1. Sr₂YGaS₅ (Cmc2₁, no. 36), (100) slab, Sr₂YGaS₅ termination above Sr₂YGaS₅: r2SCAN surface energy 0.97 J/m2
2. Ti₂CrPt (P4/mmm, no. 123), (001) slab, half a plane of Pt termination above Ti: r2SCAN surface energy 2.22 J/m2
3. Bi₄MnS₇ (C2/m, no. 12), (010) slab, Bi₄MnS₇ termination above Bi₄MnS₇: r2SCAN surface energy 0.44 J/m2
4. Sr₂CuMnO₃S (P4/nmm, no. 129), (100) slab, Sr₂CuMnO₃S termination above Sr₂CuMnO₃S: r2SCAN surface energy 0.91 J/m2
5. Sc₄Mg₃Hf (P4/mmm, no. 123), (100) slab, half a plane of Sc termination above Mg₃Hf: r2SCAN surface energy 1.42 J/m2
6. Ta₃Pd₂ (I4/mmm, no. 139), (001) slab, Pd termination above Ta: r2SCAN surface energy 1.83 J/m2
7. B1 CeN, (111) slab, half a plane of N termination above Ce: r2SCAN surface energy 1.70 J/m2
8. Y₂AlGe₃ (Pnma, no. 62), (001) slab, Y termination above Ge: r2SCAN surface energy 1.00 J/m2
9. SrS3 (Aea2), (100) surface, ending in S over SrS: r2SCAN+rVV10 surface energy 0.45 J/m2
10. Zr3P (P42/n), (100) surface, ending in Zr over P: r2SCAN surface energy 1.96 J/m2
11. Hf₂Ti₃N₄ (P3̄m1, no. 164), (101̄3) slab, Ti termination above HfN₂, Ti and HfN₂: r2SCAN surface energy 1.67 J/m2
12. ordered Ba₀.₅Sr₀.₅GaSi (P3̄m1, no. 164), (101̄0) slab, Ga (out of GaSi) termination above Si (out of GaSi) and BaSr: r2SCAN surface energy 0.87 J/m2
13. Bi₃Mn₂Sb₃O₁₄ (R3̄m, no. 166), (112̄0) slab, half a plane of Bi₂Sb₂ termination above 2 O: r2SCAN+U surface energy 0.91 J/m2
14. BaMnO(BO₃) (Pnma, no. 62), (100) slab, half a plane of O termination above B: r2SCAN+U surface energy 0.61 J/m2
15. Sc₃As₂ (Pnma, no. 62), (001) slab, half a plane of As termination above Sc, Sc, As, Sc, Sc, As, Sc, Sc, 2 As, Sc and Sc: r2SCAN surface energy 1.11 J/m2
16. LaRuSi₃ (I4mm, no. 107), (100) slab, LaRuSi₃ termination above LaRuSi₃: r2SCAN surface energy 1.35 J/m2